Simulation summary

## wurtzite ZnO co-doped with Na (16.7% of cation sites) and Y (16.7% of cation sites), zero stress, one Zn$_{32}$Na$_{8}$Y$_{8}$O$_{48}$ special quasirandom structure (SQS)
r2SCAN+rVV10 results
mean Z*$_{⊥}$(Zn), perpendicular to c: 2.04 e
average Born effective charge of Zn along the c axis: 2.05 e
mean Z*$_{⊥}$(Na), perpendicular to c: 1.01 e
average Born effective charge of Na along the c axis: 1.06 e
mean Z*$_{⊥}$(Y), perpendicular to c: 3.42 e
average Born effective charge of Y along the c axis: 3.71 e

## Zn-substituted polar orthorhombic Hf$_{0.5}$Zr$_{0.5}$O$_{2}$ with Zn on 3.12% of cation sites and 1.56% of the O sites vacant to compensate it, (111)-oriented film at +2% biaxial strain, single Zr$_{16}$Hf$_{15}$ZnO$_{63}$ special quasirandom structure
r2SCAN+rVV10 results
mean Born effective charge on Zn atoms: 2.39 e
mean Born effective charge on Hf atoms: 5.22 e
mean Born effective charge on Zr atoms: 5.30 e
mean Born effective charge on O atoms: -2.63 e

## wurtzite Zn0.67Mg0.33O with In on 4.17% of the cation sites and compensating vacancies on 2.08% of the cation sites, stress-free, one quasi-random Zn29Mg16In2O48 cell
r2SCAN+rVV10 results
mean Z*$_{⊥}$(Zn), perpendicular to c: 2.02 e
average Born effective charge of Zn along the c axis: 2.05 e
mean Z*$_{⊥}$(Mg), perpendicular to c: 1.88 e
average Born effective charge of Mg along the c axis: 1.98 e
mean Z*$_{⊥}$(In), perpendicular to c: 2.83 e
average Born effective charge of In along the c axis: 3.16 e